{"formula": "zincblende GeSi", "case": "Al_Ge center", "xc": "HSE06", "minimum Al–Si interatomic distance in charge state 0 [Å]": 2.40, "Al off-site displacement, q = 0 [Å]": 0.01}
{"formula": "Ge1 Si3", "sg": "P-4m2", "case": "Al_Si center, at the 2g position of the ordered alloy, a site surrounded by 2 Si and 2 Ge atoms at 2.38 Å on average", "xc": "DD-RSH-CAM", "minimum Al–Si interatomic distance in charge state 0 [Å]": 2.41, "Al off-site displacement, q = 0 [Å]": 0.03}